Calculated properties

| Compound | System | Functional | Remark | Result |
|---|---|---|---|---|
| a-InGaZnO4 (cooling rate 270 K/ps) | O atom (bonded to 4 In; to 3 In without the defect; 2.78 Å from the defect) at an O vacancy holding two H (charge 0; as two H on metals; the missing O was bonded to 1 In, 1 Ga and 2 Zn; nearest metals Ga at 1.8 Å, Zn at 2.0 Å, In at 2.2 Å, Zn at 2.3 Å and In at 3.6 Å) | r²SCAN | not checked against measurements; a learned potential made the glass; with the core hole its sign may differ | O 1s BE shift (initial state only) vs. mean O BE of the defect-free film -0.06 eV; ΔE_B(O 1s, initial state) with respect to the same site in the defect-free cell 0.05 eV |
| a-In-Ga-Zn-O (In:Ga:Zn = 2:1:1) containing an O_i defect | site relaxing to a peroxide at q = 0, d(O–Ga) = 2.01 Å and d(O–In) = 2.18 Å on the first O, d(O–In) = 2.20, 2.21, 2.60 Å on the second, E_F = E_CBM, μ_O = ½E(O2) | HISS | a learned potential made the glass; not checked against measurements, and a related check on crystals missed; a single hole may be bound too weakly; one site in one model | defect formation energy, q = -1 0.04 eV |
| wurtzite GaN doped with 41.7% Sc on the cation sites | (0001) layer biaxially strained by -3%, one Ga28Sc20N48 quasirandom cell, no configurational averaging | r²SCAN+rVV10 | - | mean Bader charge on Ga atoms 1.64 e; mean Bader charge on Sc atoms 1.87 e; mean Bader charge on N atoms -1.74 e |
| gas-phase dissociative ionization e⁻ + GaMe(OAc) → GaMe + OAc⁺ (rearranged) + 2 e⁻ | - | B2GP-PLYP-D3(BJ)//ωB97X-D3(BJ) | not checked against measurements | thermochemical threshold at 0 K 10.74 eV |
| Pt(MeCp)Me3 adsorbed on bare Mo(110) | intact molecule, surface coverage 0.89 nm^-2 | rev-vdW-DF2 | the same calculation in r2SCAN+rVV10 missed its lab check; partly dissociated, with a bond stretched by over 18% | adsorption energy E_ads (negative = exothermic) -3.61 eV |
| wurtzite GaN with Mg on 25% of the cation sites and Ge on 25% of the cation sites | stress-free, one quasi-random Ga24Mg12Ge12N48 cell | r²SCAN+rVV10 | - | unit-cell volume per cation site 23.09 Å³; c/a ratio 1.615; mean wurtzite u value 0.3785 |
| gaseous Mo(NtBu)2Br2 | name: dibromobis(tert-butylimido)molybdenum | r²SCAN-D4//ωB97X-D3(BJ) | not checked against measurements | vertical ionization energy 8.32 eV; ionization energy (adiabatic) 7.76 eV; vertical EA 0.92 eV; adiabatic electron affinity (AEA) 1.64 eV; E(neutral) − E(anion) at the anion's equilibrium geometry 2.00 eV |
| single gas-phase pair of neutral Si and Ca atoms | lowest state found, referenced to the free atoms | scalar-relativistic ωB97M-V | not checked against measurements | interatomic potential energy U(r) at r = 1.6 Å 7.049 eV; interatomic potential energy U(r) at r = 1.8 Å 3.430 eV; interatomic potential energy U(r) at r = 2 Å 1.695 eV; interatomic potential energy U(r) at r = 2.2 Å 0.258 eV; interatomic potential energy U(r) at r = 2.4 Å -0.728 eV |
| the reaction SiI4* → SiI3* + I* on Si-terminated TaSi2(10-12) | - | harmonic transition-state theory on rev-vdW-DF2 | this method missed its lab check on barriers; the surface itself rearranges; it probably has a faster way to split | log10 of the backward rate constant in site⁻¹ s⁻¹ at 300 °C and unit coverages -2.5 |
| adsorbed SiH on the Ru/Si-terminated (110) surface of CsCl-type RuSi | supercell area of 0.97 nm² | optB88-vdW//rev-vdW-DF2 | not checked against measurements; the surface itself rearranges | ΔE_f per adsorbate at 6.2 nm^-2 vs. SiH4(g) and H2(g), mean -0.60 eV; ΔE_f per adsorbate at 10.3 nm^-2 vs. SiH4(g) and H2(g), mean -0.38 eV; ΔE_f per adsorbate at 12.3 nm^-2 vs. SiH4(g) and H2(g), mean -0.25 eV; ΔE_f per adsorbate at 14.4 nm^-2 vs. SiH4(g) and H2(g), mean -0.16 eV; ΔE_f per adsorbate at 16.5 nm^-2 vs. SiH4(g) and H2(g), mean 0.02 eV |
| the reaction Hf(N(CH3)2)(NH)* → Hf(HN(CH3)2)N* on Hf/N-terminated HfN(100) | - | rev-vdW-DF2 | this method missed its lab check; the program warned about an electronic state | intrinsic activation energy of the surface step, from the adsorbed reactant 2.14 eV |
| unsupported (001) nanosheet comprising 6 cationic layers of orthorhombic Pbcn-Hf0.5Zr0.5O2 | indexed with a = 5.0 Å, b = 5.7 Å, c = 5.2 Å, alternating Hf/Zr layers, coverage of 2 H2O per 28 Å² surface cell on each side | r²SCAN+rVV10 | not checked against measurements | relative energy (references: bulk monoclinic P21/c and free H2O, 0 K) 70.0 meV per cation; energy of the parent bulk crystal relative to the bulk monoclinic (P21/c) phase 131.8 meV per cation |